Computed values

CsTcBr$_{6}$ (cesium technetium bromide) [No. 12]
functional: r2SCAN+rVV10
per-atom electron population of the occupied Cs(5p) states: 6.0
barycentre of the filled part of the Cs 5p band referenced to the Fermi energy: -6.86 eV
per-atom electron population of the occupied Tc(4d) states: 5.3
barycentre of the filled part of the Tc 4d band referenced to the Fermi energy: -2.93 eV
per-atom electron population of the occupied Br(4p) states: 5.3
barycentre of the filled part of the Br 4p band referenced to the Fermi energy: -1.79 eV

intermetallic Ca$_{6}$MgAg [No. 139]
functional: r²SCAN
per-atom electron population of the occupied Ag(4d) states: 9.9
barycentre of the filled part of the Ag 4d band referenced to the Fermi energy: -4.68 eV

LaPdScSe$_{3}$ (lanthanum palladium scandium selenide) [No. 11]
functional: r²SCAN
per-atom electron population of the occupied Se(4p) states: 4.6
barycentre of the filled part of the Se 4p band referenced to the Fermi energy: -3.56 eV

CaSO4 [I41/amd]
functional: r²SCAN
per-atom electron population of the occupied S(3p) states: 1.2
band center ε_3p − E$_{VBM}$ of occupied S states: -6.15 eV
per-atom electron population of the occupied O(2p) states: 5.0
band center ε_2p − E$_{VBM}$ of occupied O states: -2.76 eV

PbCdOCl$_{2}$ [No. 14]
functional: r²SCAN
per-atom electron population of the occupied Pb(6s) states: 1.9
band center ε_6s − E$_{VBM}$ of occupied Pb states: -5.33 eV
per-atom electron population of the occupied Pb(6p) states: 1.0
band center ε_6p − E$_{VBM}$ of occupied Pb states: -2.04 eV
per-atom electron population of the occupied Cd(4d) states: 10
band center ε_4d − E$_{VBM}$ of occupied Cd states: -6.66 eV

intermetallic LaCu$_{3}$Zn$_{2}$ [No. 191]
functional: r²SCAN
per-atom electron population of the occupied La(5d) states: 2.8
barycentre of the filled part of the La 5d band referenced to the Fermi energy: -2.31 eV
per-atom electron population of the occupied La(4f) states: 0.2
barycentre of the filled part of the La 4f band referenced to the Fermi energy: -2.02 eV
per-atom electron population of the occupied Cu(3d) states: 9.8
barycentre of the filled part of the Cu 3d band referenced to the Fermi energy: -3.06 eV

BaPt3Al2 [P6/mmm]
functional: r²SCAN
per-atom electron population of the occupied Ba(5p) states: 5.9
barycentre of the filled part of the Ba 5p band referenced to the Fermi energy: -13.46 eV
per-atom electron population of the occupied Pt(5d) states: 9.1
barycentre of the filled part of the Pt 5d band referenced to the Fermi energy: -3.75 eV
per-atom electron population of the occupied Al(3p) states: 2.3
barycentre of the filled part of the Al 3p band referenced to the Fermi energy: -3.97 eV

beta-Sn$_{2}$P$_{2}$O$_{7}$
functional: r²SCAN
per-atom electron population of the occupied Sn(5s) states: 1.7
band center ε_5s − E$_{VBM}$ of occupied Sn states: -3.59 eV
per-atom electron population of the occupied Sn(5p) states: 1.0
band center ε_5p − E$_{VBM}$ of occupied Sn states: -3.86 eV
per-atom electron population of the occupied P(3p) states: 1.1
band center ε_3p − E$_{VBM}$ of occupied P states: -6.47 eV

Rb$_{2}$NaNiF$_{6}$ (rubidium sodium nickel fluoride) [No. 139]
functional: r2SCAN+U
per-atom electron population of the occupied Rb(4p) states: 6.0
band center ε_4p − E$_{VBM}$ of occupied Rb states: -7.65 eV
per-atom electron population of the occupied Ni(3d) states: 7.9
band center ε_3d − E$_{VBM}$ of occupied Ni states: -3.24 eV
per-atom electron population of the occupied F(2p) states: 5.7
band center ε_2p − E$_{VBM}$ of occupied F states: -2.36 eV

CaRuRh2Ga4 [R-3m]
functional: r²SCAN
per-atom electron population of the occupied Ru(4d) states: 7.6
barycentre of the filled part of the Ru 4d band referenced to the Fermi energy: -2.24 eV
per-atom electron population of the occupied Rh(4d) states: 8.4
barycentre of the filled part of the Rh 4d band referenced to the Fermi energy: -2.45 eV
per-atom electron population of the occupied Ga(4s) states: 1.1
barycentre of the filled part of the Ga 4s band referenced to the Fermi energy: -6.80 eV

Sr$_{2}$ScPt$_{4}$Si$_{3}$ (strontium scandium platinum silicide) [No. 115]
functional: r²SCAN
per-atom electron population of the occupied Sc(3d) states: 1.9
barycentre of the filled part of the Sc 3d band referenced to the Fermi energy: -2.72 eV
per-atom electron population of the occupied Pt(5d) states: 9.1
barycentre of the filled part of the Pt 5d band referenced to the Fermi energy: -3.99 eV
per-atom electron population of the occupied Si(3p) states: 3.1
barycentre of the filled part of the Si 3p band referenced to the Fermi energy: -3.66 eV

intermetallic Ca$_{2}$Pt$_{3}$AgGa$_{4}$ [No. 115]
functional: r²SCAN
per-atom electron population of the occupied Pt(5d) states: 9.1
barycentre of the filled part of the Pt 5d band referenced to the Fermi energy: -3.60 eV
per-atom electron population of the occupied Ag(4d) states: 9.7
barycentre of the filled part of the Ag 4d band referenced to the Fermi energy: -5.57 eV
per-atom electron population of the occupied Ga(4s) states: 1.3
barycentre of the filled part of the Ga 4s band referenced to the Fermi energy: -6.78 eV

Sc2ZrZn2 [P4/mbm]
functional: r²SCAN
per-atom electron population of the occupied Sc(3d) states: 2.0
barycentre of the filled part of the Sc 3d band referenced to the Fermi energy: -1.29 eV
per-atom electron population of the occupied Zr(4d) states: 3.3
barycentre of the filled part of the Zr 4d band referenced to the Fermi energy: -1.02 eV
per-atom electron population of the occupied Zn(3d) states: 9.9
barycentre of the filled part of the Zn 3d band referenced to the Fermi energy: -7.19 eV

Sr2Co(CO3)F5 [P21/c]
functional: r2SCAN+U
per-atom electron population of the occupied Co(3d) states: 7.0
band center ε_3d − E$_{VBM}$ of occupied Co states: -2.27 eV
per-atom electron population of the occupied C(2p) states: 1.4
band center ε_2p − E$_{VBM}$ of occupied C states: -5.62 eV
per-atom electron population of the occupied O(2p) states: 4.8
band center ε_2p − E$_{VBM}$ of occupied O states: -2.80 eV

La$_{2}$Au$_{5}$Al$_{8}$Si$_{2}$ (lanthanum gold aluminum silicide) [No. 65]
functional: r²SCAN
per-atom electron population of the occupied Al(3p) states: 2.2
barycentre of the filled part of the Al 3p band referenced to the Fermi energy: -3.66 eV
per-atom electron population of the occupied Si(3p) states: 2.9
barycentre of the filled part of the Si 3p band referenced to the Fermi energy: -3.09 eV

FrMgCoF$_{6}$ (francium magnesium cobalt fluoride) [No. 74]
functional: r2SCAN+U
per-atom electron population of the occupied Co(3d) states: 6.6
band center ε_3d − E$_{VBM}$ of occupied Co states: -4.28 eV
per-atom electron population of the occupied F(2p) states: 5.8
band center ε_2p − E$_{VBM}$ of occupied F states: -1.89 eV

BaZnAlGe2 [I-4m2]
functional: r²SCAN
per-atom electron population of the occupied Ge(4s) states: 1.6
barycentre of the filled part of the Ge 4s band referenced to the Fermi energy: -8.16 eV
per-atom electron population of the occupied Ge(4p) states: 3.5
barycentre of the filled part of the Ge 4p band referenced to the Fermi energy: -2.53 eV

intermetallic YTiIr$_{2}$Ga [No. 119]
functional: r²SCAN
per-atom electron population of the occupied Ga(4s) states: 1.2
barycentre of the filled part of the Ga 4s band referenced to the Fermi energy: -7.34 eV
per-atom electron population of the occupied Ga(4p) states: 2.4
barycentre of the filled part of the Ga 4p band referenced to the Fermi energy: -3.58 eV

FrOsF6 [R-3m]
functional: r²SCAN
per-atom electron population of the occupied Os(5d) states: 5.0
band center ε_5d − E$_{VBM}$ of occupied Os states: -4.25 eV
per-atom electron population of the occupied F(2p) states: 5.5
band center ε_2p − E$_{VBM}$ of occupied F states: -3.84 eV

YU$_{3}$P$_{4}$ (yttrium uranium phosphide) [No. 65]
functional: r²SCAN
per-atom electron population of the occupied Y(4d) states: 1.9
per-atom electron population of the occupied U(6d) states: 2.6
per-atom electron population of the occupied U(5f) states: 2.9
barycentre of the filled part of the U 5f band referenced to the Fermi energy: -0.62 eV
per-atom electron population of the occupied P(3p) states: 3.6
barycentre of the filled part of the P 3p band referenced to the Fermi energy: -2.80 eV

intermetallic Cr$_{5}$Rh [No. 65]
functional: r²SCAN
per-atom electron population of the occupied Cr(3d) states: 5.0
barycentre of the filled part of the Cr 3d band referenced to the Fermi energy: -2.31 eV
per-atom electron population of the occupied Rh(4d) states: 8.3
barycentre of the filled part of the Rh 4d band referenced to the Fermi energy: -3.10 eV

AgSb [P-1]
functional: r²SCAN
per-atom electron population of the occupied Ag(4d) states: 9.8
barycentre of the filled part of the Ag 4d band referenced to the Fermi energy: -4.95 eV
per-atom electron population of the occupied Sb(5s) states: 1.8
barycentre of the filled part of the Sb 5s band referenced to the Fermi energy: -9.33 eV
per-atom electron population of the occupied Sb(5p) states: 3.5
barycentre of the filled part of the Sb 5p band referenced to the Fermi energy: -3.13 eV

BaAgCuF6 [C2]
functional: r2SCAN+U
per-atom electron population of the occupied Ag(4d) states: 9.3
band center ε_4d − E$_{VBM}$ of occupied Ag states: -2.21 eV
per-atom electron population of the occupied Ba(5p) states: 6.0
band center ε_5p − E$_{VBM}$ of occupied Ba states: -9.82 eV
per-atom electron population of the occupied Cu(3d) states: 9.1
band center ε_3d − E$_{VBM}$ of occupied Cu states: -2.82 eV

CaCr2O4 [Cmcm]
functional: r2SCAN+U
per-atom electron population of the occupied Cr(3d) states: 4.1
band center ε_3d − E$_{VBM}$ of occupied Cr states: -2.49 eV
per-atom electron population of the occupied O(2p) states: 5.1
band center ε_2p − E$_{VBM}$ of occupied O states: -3.51 eV